DFT results

compound & theory & remark & result \\
\hline
fluorine adatom on a single layer of GaS in vacuum, with no substrate & rev-vdW-DF2 & the same atoms are lower as another defect; not checked against measurements & formation energy of the neutral defect relative to gas-phase F$_2$ -1.42 eV \\
Se_S point defect in suspended monolayer 2H-WS$_2$ & r²SCAN+rVV10 & a lower bound, as the guest's own compounds aren't counted; not checked against measurements & formation energy of the neutral defect (W-rich, Se from solid Se) -0.81 eV; formation energy of the neutral defect (S-rich, Se from solid Se) 0.46 eV \\
Cr substituting for Mo adjacent to V_S in free-standing monolayer 2H-MoS$_2$ & HSE06 & a hybrid suits the metal reservoir poorly; not checked against measurements & formation energy when neutral (from bcc Cr, bcc Mo and α-S) 4.18 eV \\
Hf-substitutional Zr in freestanding ML 1T-HfSe$_2$ & rev-vdW-DF2 & a lower bound, as the guest's own compounds aren't counted; not checked against measurements & neutral defect formation energy under Hf-rich conditions, with μ_Zr referenced to hcp Zr -0.07 eV; neutral defect formation energy under Se-rich conditions, with μ_Zr referenced to hcp Zr -3.89 eV \\
Ni_Se point defect in suspended monolayer 2H-MoSe$_2$ & r²SCAN+rVV10 & a lower bound, as the guest's own compounds aren't counted; not checked against measurements & E$_{form}$ of the neutral defect, Mo-rich, Ni reference: fcc bulk 2.43 eV; E$_{form}$ of the neutral defect, Se-rich, Ni reference: fcc bulk 3.46 eV \\
B-site Zn substitutional in a freestanding hexagonal BN sheet & rev-vdW-DF2 & depends on the cell's size; a lower bound, as the guest's own compounds aren't counted; not checked against measurements & neutral defect formation energy under B-rich conditions, with μ_Zn referenced to hcp Zn 6.59 eV; neutral defect formation energy under N-rich conditions, with μ_Zn referenced to hcp Zn 4.04 eV \\
F substitutional at the Se site of freestanding single-layer GaSe & rev-vdW-DF2 & not checked against measurements & E$_f$(q = 0), F$_2$ gas and solid Se references -1.04 eV \\
Mo on W's site beside O on Se's site in free-standing monolayer 2H-WSe2 & HSE06 & not checked against measurements & formation energy when neutral (from bcc Mo, O2 gas, bcc W and solid Se) -1.68 eV \\
1T-ZrSe$_2$ (monolayer, free-standing), defect: V_Zr & HSE06 & depends on the cell's size; not checked against measurements & E$_{form}$ of the neutral defect relative to bulk hcp Zr 6.48 eV; E^f(q = 0) at the Zr-rich limit 6.48 eV; E^f(q = 0) at the Se-rich limit 1.77 eV \\
Se-substitutional S in freestanding ML 1T-SnSe$_2$ & rev-vdW-DF2 & a lower bound, as the guest's own compounds aren't counted; not checked against measurements & defect formation energy in the neutral charge state, Sn-rich limit, α-S reference -0.54 eV; defect formation energy in the neutral charge state, Se-rich limit, α-S reference -0.13 eV \\
freestanding 1T-PtSe$_2$ monolayer with one C adatom & rev-vdW-DF2 & depends on the cell's size; the same atoms are lower as another defect; not checked against measurements & formation energy when neutral (from graphite) 4.04 eV \\
Hf_Te point defect in suspended monolayer 2H-MoTe$_2$ & HSE06 & not checked against measurements & formation energy when neutral (from hcp Hf and solid Te) 2.02 eV \\
Sn substitutional at the Se site of freestanding single-layer InSe & HSE06 & a lower bound, as the guest's own compounds aren't counted; not checked against measurements & defect formation energy in the neutral charge state, In-rich limit, α-Sn reference 1.47 eV; defect formation energy in the neutral charge state, Se-rich limit, α-Sn reference 2.76 eV \\
S-substitutional Si in freestanding ML 1T-SnS$_2$ & HSE06 & the same atoms are lower as another defect; a lower bound, as the guest's own compounds aren't counted; not checked against measurements & E$_f$ (q = 0, Sn-rich, μ_Si = μ(diamond-structure Si)) 2.58 eV; E$_f$ (q = 0, S-rich, μ_Si = μ(diamond-structure Si)) 3.26 eV \\
freestanding 1T-PtS$_2$ monolayer with one K adatom & HSE06 & a hybrid suits the metal reservoir poorly; not checked against measurements & formation energy for charge state q = 0, with μ_K from body-centered cubic K -1.19 eV \\
Re_W point defect in suspended monolayer 2H-WTe$_2$ & HSE06 & a hybrid suits the metal reservoir poorly; not checked against measurements & formation energy of the neutral defect relative to bulk hcp Re and bulk bcc W 0.83 eV \\